Computed values

According to PBEsol+DMFT at 600 K with U = 4.5 eV and a fixed double counting, paramagnetic, Pd9Pb [Cmmm] (u: 4.5, double counting: fixed, bands: pbesol, kelvin: 600) has a paramagnet's gap by DMFT of 0.0 eV, a mass enhancement by DMFT of 1.20, an electronic heat capacity coefficient γ by DMFT, per formula unit of 33.9 mJ/(mol K²), a paramagnet's largest lasting local moment along one axis by DMFT of 0.10 μB and a largest instantaneous local moment along one axis by DMFT of 0.73 μB.

According to HSE06 hybrid DFT, Na3ZnSn(PO4)3 [Cc] has a calculated band gap of 4.9 eV.

At the r2SCAN meta-GGA level, BaV4Sb12 [Im-3] shows an energy of formation of -0.2 eV per atom.

According to r2SCAN+rVV10, Sb4As2Te3 [P-6m2] has an energy of formation of 0.0 eV per atom.

At the r2SCAN meta-GGA level, Y2ZnGeO6 [C2] shows a calculated least direct gap of 3.76 eV.

At the r2SCAN+rVV10 level, Ba2Sr2BeO5 [P212121] shows an energy of formation of -2.9 eV per atom.

According to r2SCAN+U, CuBeO2 [P-4m2] has a calculated band gap of 1.4 eV.

According to G0W0 from r2SCAN, CaScSi3O8(OH) [P-1] has a calculated excess of the least direct gap over the band gap by G0W0, before the exciton of 0.00 eV.

At the diffusion Monte Carlo on cohesion (with LDA's fixed nodes) level, Be4P2S [P42/nmc] shows a cohesive energy by diffusion Monte Carlo of 3.88 eV per atom.

At the r2SCAN+U level, LiMg2CoMn2O8 [P43212] shows a largest atomic moment of 2.58 μB, a magnetisation of 0.51 T and a lead of parallel spins over the best other order of 1 meV per magnetic atom.

At the r2SCAN meta-GGA level, PaCmFe4 [P-3m1] shows a largest atomic moment of 7.15 μB, a magnetisation of 0.09 T, a size of the spin polarisation at Fermi level of 37 % and a lead of parallel spins over the best other order of -58 meV per magnetic atom.

At the r2SCAN meta-GGA level, α-PbO2 [Pbcn] shows a bulk modulus of 125 GPa. In the lab, it shows a bulk modulus of 141 GPa (II).

At the r2SCAN+rVV10 level, Co2MnO5(OH) [Cm] shows a largest atomic moment of 2.37 μB, a magnetisation of 0.00 T and a lead of parallel spins over the best other order of -8 meV per magnetic atom.

According to r2SCAN meta-GGA, Ti2SiN4 [P21/c] has a volume of 11 Å³ per atom.

At the r2SCAN meta-GGA level, K2AlSiB6 [R3m] shows a shear modulus of 56.4 GPa and a Young's modulus of 131 GPa.

According to HSE06 hybrid DFT, BaGeO2 [Cmcm] has an energy of formation of -2.2 eV per atom.

According to r2SCAN+rVV10, layered perovskite Sr2MoO4 [I4/mmm] has a volume of 14 Å³ per atom.

According to r2SCAN+rVV10, GeSi2N4 [P21/m] has an energy of formation of -1.0 eV per atom.

At the HSE06 hybrid DFT level, LiFeSe2 [I-42d] shows a calculated band gap of 2.2 eV.

According to r2SCAN+DMFT at 600 K with a fixed double counting, Nd2Fe3CoSi4 [C222] (double counting: fixed, bands: r2scan, kelvin: 600) (remark: 4f levels left out) has a magnetic ions' share of the states at the poorer edge of the gap by DMFT, taken as 0 if there is no gap or a wide band sets it of 0.00 %.

According to r2SCAN meta-GGA, KGd4H3Br8 [Pm] has a density of 4.76 g/cm³, an energy above competing phases of 38 meV/atom and a cohesive energy of 3.88 eV/atom.

According to DFT (PBEsol), MgTi2VN4 [I-4m2] has a largest atomic moment of 0.68 μB, a magnetisation of 0.00 T, a size of the spin polarisation at Fermi level of 0.00 % and a lead of parallel spins over the best other order of -19 meV per magnetic atom.

According to r2SCAN+rVV10, Hg3Bi2P4 [Pm] has a volume of 26 Å³ per atom.

At the r2SCAN meta-GGA level, a (331)-oriented ZnGa6PbAs8 surface [F-43m] shows a surface energy of 0.8 J/m².